Simulation summary

PET-OMat-S (machine-learned potential) predicts that La8P4S3 (C2/m) has an atomic volume of 28.1 A^3/atom.
DFT (r2SCAN) predicts that TiPtAl2 (P4/mmm) has an atomic volume of 15.2 A^3/atom.